TASK on r²SCAN geometries predicts that the intrinsic stacking fault on (111) in AlSb (space group F-43m) (under 2% compressive biaxial strain in the plane, repeated every 50 Å) (remark: not checked against measurements; a shift away from the gap comes only from the repetition) has a calculated narrowing of the energy gap Eg of -0.011 eV, a VBM shift relative to the perfect crystal of 0.020 eV and a ΔEc relative to the perfect crystal (positive = higher in energy) of 0.030 eV.